Calculated properties

Al3BP3As in #25, Se replacing As, 1 of 4 replaced / PBEsol (remark: doubtful) / total spin magnetic moment of the cell 0.333 μB / maximum atom-resolved spin moment 0.008 μB
(11-20)-oriented Cd3STe2 surface in #156, 11.1 Å thick film / r2SCAN / γ_surf 0.24 J/m2
Ag3CuAl2, (110)-oriented film, about 9 Å thick, orientation given in the ordered crystal's axes, with platinum in place of the outermost silver / BEEF-vdW / calculated electronic band gap 0.00 eV
Cu2AgInTiSe4 in #111 / HSE06 / mean atomic volume 26.0 Å³ per atom
L12 VRh3, Mn replacing Rh, 1 of 24 replaced / r2SCAN / substitution energy 0.16 eV
MgTaIrZn in F-43m, (110) surface, 8.9 Å film / HSE06 / calculated electronic band gap 0.00 eV
PtPd12Sn3 in #123, neutral Pd vacancy (site 1 of 5), supercell size: 32 atoms, reference: pure elements / HSE06 (remark: doubtful: it includes the strain energy of another functional's geometry) / defect formation energy 1.51 eV
Ba4Na4SeS3F4 in #107 / r2SCAN (remark: doubtful) / hole conductivity effective mass (directional harmonic mean) 1.224 m_0
WMoGe2, (11-20)-oriented film, thickness t ≈ 10 Å / HSE06 / E_vac − E_F 4.47 eV
baddeleyite-type TiO2 in P21/c, Na substituting for Ti, 1 in 8 / HSE06 (remark: doubtful: it includes the strain energy of another functional's geometry) / substitution energy 10.73 eV
Ga3Al2P2Sb3 in #8 / PET-OMat-S (machine-learned potential) / bulk modulus B_0 56 GPa
(001)-oriented Au2GeBi2 surface in #2, 9.0 Å thick film / PBEsol / average DOS within approximately ±0.2 eV of the Fermi level 0.450 states/eV per atom
InGaSe2 in #187, Cl replacing Se (site 2 of 4), 1 of 24 replaced / r²SCAN+D4 (remark: doubtful) / substitution energy 0.90 eV
RbLiTeCl6 in #149, neutral Li self-interstitial, 27-atom supercell / r²SCAN+D4 / calculated largest gap near E_F 2.693 eV / calculated energy gap between occupied and unoccupied states 0.000 eV
Ga8P5Sb3 in #146, neutral Ga vacancy (next to 4 P), 32-atom supercell / HSE06 / calculated largest gap near E_F 0.389 eV / calculated energy gap between occupied and unoccupied states 0.000 eV
(100)-oriented YRhAu2 surface in #139, 8.0 Å thick film / HSE06 / calculated electronic band gap 0.00 eV
HoPd2Si2 in I4/mmm / r2SCAN / average DOS within approximately ±0.2 eV of the Fermi level 0.696 states/eV per atom / spin polarisation near the Fermi level -34.35 % / maximum atom-resolved spin moment 3.921 μB; vs measured: ordered moment 7.7 μB (for Ho)
SrRuIr2Ga4 in #166 / HSE06 / average DOS within approximately ±0.4 eV of the Fermi level 0.289 states/eV per atom
Zr2Si in I4/mcm, Zn substituting for Zr, 1 in 16 / r²SCAN+rVV10 / average DOS within approximately ±0.4 eV of the Fermi level 0.590 states/eV per atom
Hf3P in #63 / WC (remark: doubtful: it includes the strain energy of another functional's geometry) / formation energy -0.83 eV per atom
Cs2IBr3 in Cm / HSE06 / formation energy -1.38 eV per atom
TiNi3Si4 in #26 / HSE06 / average DOS within approximately ±0.4 eV of the Fermi level 0.306 states/eV per atom
Be8PO7 in Cm, close pair / PET-OMat-S (machine-learned potential) / pair interaction energy (negative = attractive) -4.100 eV
Na2LaO6I in R-3, F substituting for O, 1 in 18 / r2SCAN / substitution energy -1.04 eV